Simulation summary

cubic ordered LuSe<sub>0.75</sub>S<sub>0.25</sub> [Pm-3m], neutral lutetium vacancy (next to 2 S and 4 Se), 32-atom cell, from the pure elements; HSE06 (remark: doubtful: it includes the strain energy of another functional's geometry); defect formation energy -0.55 eV
orthorhombic YPdGa [Pnma]; HSE06; N(E) within ~0.4 eV of E<sub>F</sub> 0.474 states/eV per atom
Ti4GaC2Se [P-6m2]; r2SCAN; unit-cell parameter a 3.167 Å; c 12.48 Å; density ρ 5.578 g cm⁻³; nearest-neighbor distance averaged over all atoms 2.284 Å; minimum nearest-neighbour distance 2.134 Å
tetragonal Zr<sub>3</sub>Mn<sub>2</sub>Zn [P4/mmm]; SevenNet-l3i5 (machine-learned potential); atomic volume 17.5 Å^3/atom